First-principles data

* anatase TiO2, Ti vacancy, net spin 0 μB at charge -2 and 1 μB at charge -3, in a metastable form at charge -2: HISS (remark: one charge is never the lowest (negative U); a lower electronic state was found; one vibration describes it poorly; the carrier changes its orbital on the way; the host also self-traps holes; such barriers missed their lab check, and real ones can be far lower) E_b,p (classical, CC diagram, q = -3 before capture) 0.73 eV
* tetragonal GeO2, Ge-site Co, net spin 2 μB at charge -1 and 3 μB at charge -2, in a metastable form at charge -1: r2SCAN (remark: a lower electronic state was found; such barriers missed their lab check, and real ones can be far lower) classical e⁻ capture barrier (CCD curve crossing, q_initial = -1) 0.15 eV, E_b (Marcus), electron capture, q = -1 0.14 eV, non-radiative hole-capture barrier by Marcus theory, starting from charge state -2 0.46 eV
* MgO, Mg-site Sn, net spin 0 μB at charge +2 and 1 μB at charge +1: HSE06 (remark: one charge is never the lowest (negative U); such barriers missed their lab check, and real ones can be far lower) E_b,p (classical, CC diagram, q = +1 before capture) 1.57 eV
* beta-Si3N4 (space group P63/m), Ge on Si's site next to P on Si's site, net spin 0 μB at charge -1 and 1 μB at charge -2, in a metastable form at charge -2: HSE06 (remark: it has rearranged away from the named sites; one charge is never the lowest (negative U); such barriers missed their lab check, and real ones can be far lower) classical e⁻ capture barrier (CCD curve crossing, q_initial = -1) 0.19 eV
* β-Ga2O3, H–O complex (H_i–O_i), net spin 0 μB at charge +1 and 1 μB at charge 0: HSE06 (remark: a lower electronic state was found; one charge is never the lowest (negative U); one vibration describes it poorly; from an extrapolated curve; such barriers missed their lab check, and real ones can be far lower) classical e⁻ capture barrier (CCD curve crossing, q_initial = +1) 0.87 eV, E_b (Marcus), electron capture, q = +1 0.60 eV
* monoclinic HfO2, Ba–vacancy complex (Ba_Hf–V_O), on the O site with 3 Hf neighbours at a mean 2.08 Å, net spin 0 μB at charge 0 and 1 μB at charge -1: r2SCAN (remark: the host also self-traps holes; such barriers missed their lab check, and real ones can be far lower) E_b,p (classical, CC diagram, q = -1 before capture) 1.97 eV
* 4H-SiC (space group P63mc, No. 186), S–vacancy complex (S_C–V_C), on the hexagonal site of C and the hexagonal site of C, net spin 1 μB at charge +1 and 0 μB at charge 0: HISS (remark: such barriers missed their lab check, and real ones can be far lower) classical e⁻ capture barrier (CCD curve crossing, q_initial = +1) 0.71 eV, E_b (Marcus), electron capture, q = +1 0.48 eV, E_b,p (classical, CC diagram, q = 0 before capture) 2.30 eV, non-radiative hole-capture barrier by Marcus theory, starting from charge state 0 0.76 eV
* rutile SnO2, Sn-site Mo, net spin 1 μB at charge +1 and 2 μB at charge 0: DD-r2SCAN (remark: such barriers missed their lab check, and real ones can be far lower) classical e⁻ capture barrier (CCD curve crossing, q_initial = +1) 0.00 eV, E_b (Marcus), electron capture, q = +1 0.00 eV, E_b,p (classical, CC diagram, q = 0 before capture) 1.27 eV, non-radiative hole-capture barrier by Marcus theory, starting from charge state 0 1.25 eV